{"formula": "GaN(0001) with co-adsorbed H on surrounding sites", "case": "reaction AlCH3(g) + NH2* → NH(AlH(CH3))* (insertion in a surface bond) at a surface Ga atom, fractional H surface coverage 0.75, Ga-H at a neighbouring site, slab supercell with 1.05 nm² surface area per side", "xc": "r²SCAN+rVV10", "remark": "not checked against measurements; a higher saddle may lie on the way; the surface rearranged as it relaxed", "forward reaction barrier from the adsorbed state [eV]": 1.98, "E_TS relative to separated reactants [eV]": -1.93, "activation energy for the back reaction [eV]": 1.63}
{"formula": "an extra Co atom in amorphous HfO2", "case": "Fermi level at mid-gap", "xc": "r²SCAN+rVV10 on r²SCAN geometries", "remark": "not checked against measurements; a learned potential made the glass", "equilibrium charge state [e]": 2}
{"formula": "Al(CH₃CH(CH₂)CH₃)F surface species on Al₃Ti(110) cut so that Al forms the outermost layer", "xc": "r²SCAN+rVV10//rev-vdW-DF2", "remark": "the same calculation in rev-vdW-DF2 missed its lab check", "E_form using solid Al and CH₄, HF and H₂ gases as references [eV]": 0.01}
{"formula": "amorphous multicomponent oxide with In, Ga and Zn cations in a mole ratio of 2:1:1", "case": "O atom (bonded to 3 In; 3.12 Å from the defect) at an O vacancy holding two H (charge +2; as one H on metal and a hydroxyl; the missing O was bonded to 4 In; nearest metals In at 2.0 Å, In at 2.3 Å, In at 2.4 Å, In at 2.7 Å and In at 3.6 Å)", "xc": "r²SCAN", "remark": "such values missed their lab check; a learned potential made the glass", "C_Q (e²qQ/h) of ¹⁷O [MHz]": 4.83, "asymmetry parameter η of the electric field gradient tensor": 0.36}
{"formula": "dried amorphous SiO2, with strained, exposed Si and 1.4 free OH per nm²", "case": "N atom (in C2H6N; bonded to 2 C, and to Si of the surface) of reacted Ta(NMe2)5 (split into C8H24N4Ta (on O) and C2H6N (on Si)), coverage 0.69 per nm²", "xc": "r²SCAN on r²SCAN+rVV10 geometries", "remark": "one small patch, and a learned potential made the glass; the surface is metastable, as it has a lower form; other products may be lower", "ground-state q_Bader(N) [e]": -1.59, "QTAIM charge of N in the presence of the core hole, including the hole's charge [e]": -1.34, "adsorbate's uptake of Bader electrons in response to core ionisation (overstates the charge transfer)": 0.16}
{"formula": "2H-WS₂", "case": "Na substituting for W", "xc": "G₀W₀@r²SCAN + r²SCAN+rVV10 relaxation energies", "remark": "a charge may not be stable; an unsure finite-size correction; a doubtful quasiparticle; not converged with the cell's size; not checked against measurements", "trap level E_t − E_v (3-/2-) [eV]": 1.70}
{"formula": "gas-phase dissociative ionization e⁻ + BMe2(NMe2) → BMe2⁺ + NMe2 + 2 e⁻", "xc": "r²SCAN-D4//ωB97X-D3(BJ)", "remark": "not checked against measurements", "thermochemical threshold at 0 K [eV]": 10.98}
{"formula": "acac adsorbed on Si-terminated PtSi(011) (axes b < a < c)", "case": "acac: acetylacetonate", "xc": "optB88-vdW//rev-vdW-DF2", "remark": "the same calculation in rev-vdW-DF2 missed its lab check", "formation energy E_f with respect to gaseous CH₄, H₂O and H₂ [eV]": 3.16}